DFT results

## galena (PbS) (space group Fm-3m), (001) surface, 11.8 Å film
PET-OMat-S (machine-learned potential) results
γ_surf: 0.1 J/m2

## CdMgSSe (space group P3m1, #156), (11-20)-oriented surface, 8.3 Å film
PBE+D3(BJ) results
γ_surf: 0.6 J/m2